crystal  space group  functional  remark  E_f [eV per atom]  measured
CuNiPdY₃Si₃  P-6  SevenNet-0 (machine-learned potential)  -  -0.72  -
SrV2O4  Cmcm  r²SCAN  -  -2.77  -
Zn₄Zr₃Si₂  P-62m  r2SCAN+SOC  -  -0.52  -
CsMnFeO6  P-31m  MS0  not the ground state; doubtful: it includes the strain energy of another functional's geometry  -1.37  -
Eu6Ag16C  Im-3m  PBE+U  -  -0.17  -
Mo₃Ta₄Nb₂  P-3m1  MS-B86bl  doubtful: it includes the strain energy of another functional's geometry  -0.09  -
Ga5P4Sb  R3m  PET-OMat-S (machine-learned potential)  -  -0.32  -
Rb2IrCl2Br4  I4/mmm  SevenNet-0 (machine-learned potential)  -  -1.19  -
Ni₂Ge₃  C2/c  mBEEF  doubtful: it includes the strain energy of another functional's geometry  -0.18  -
Al₂Ni₃Co₃Nb₄  Pm  PET-OMat-S (machine-learned potential)  -  -0.33  -
Pt₂Pd  C2/m  MACE-MPA-0 (machine-learned potential)  -  -0.03  -
In₈AuSc₂  P4/mmm  LDA  doubtful: it includes the strain energy of another functional's geometry  -0.30  -
chalcopyrite InAgS₂  I-42d  revTPSS  doubtful: it includes the strain energy of another functional's geometry  -0.34  -
SnSe2  I4/mcm  RPA@r2SCAN  -  -0.24  SnSe2 (P-3m1): formation enthalpy -124.7 kJ/mol (298 K)
WNi3  P21/m  r²SCAN  -  -0.05  -
AlHf₄C₂Te  P-6m2  PET-OMat-S (machine-learned potential)  -  -0.77  -